At the Slack's formula on r²SCAN's elastic constants level, Ba3Sr4O7 (Immm) shows a κ_L (Slack, 300 K) of 5.73 W/(m·K). According to Slack's formula on r²SCAN's elastic constants, Cd2BeO3 (Cmc21) has a κ_L (Slack, 300 K) of 2.13 W/(m·K). At the Slack's formula on r²SCAN+rVV10's elastic constants level, AgIn3As2S2 (#115) shows a κ_L (Slack, 300 K) of 1.3 W/(m·K). At the Slack's formula on r²SCAN's elastic constants level, Cs2PtC2 (#164) shows a κ_L (Slack, 300 K) of 0.7 W/(m·K).